| Crystal | Space group | Functional | Electron DOS mass mde [m_e] | Effective density of states in the conduction band at 300 K [cm⁻³] | Energy separation to the next conduction band [eV] | Effective hole mass [m_e] | Hole density-of-states effective mass [m_e] | Effective valence band density of states (300 K) [cm⁻³] |
|---|---|---|---|---|---|---|---|---|
| C₂H₆SeSCl₂ | #4 | r2SCAN+rVV10 | 11 | 9.7e+20 | 0.00 | 6.6 | 9.3 | 7.2e+20 |
| C₁₄H₁₀F₂N₂O₂ | #14 | r2SCAN+rVV10 | 1.7 | 5.7e+19 | 0.00 | 7.3 | 7.3 | 4.9e+20 |